| formula | system | method | remark | closest approach of the molecule's Mo to any surface N atom [Å] | closest approach of the molecule's O to any surface Ti atom [Å] | precursor Mo height above the top non-hydrogen atom of the undisturbed layer [Å] | net QTAIM (Bader) charge of the adsorbed species [e] |
|---|---|---|---|---|---|---|---|
| clean TiN(100) | MoO2Br2 adsorbed on a full inhibitor layer of bis(dimethylamino)dimethylsilane (bound by SiMe2(NMe2)2 → SiC4H12N* + C2H6N*; 1.1 per nm²), less one molecule per cell,, 1.78 nm² surface unit cell | r2SCAN+rVV10 | its electronic state is in doubt | 2.05 | 1.90 | -1.0 | -1.66 |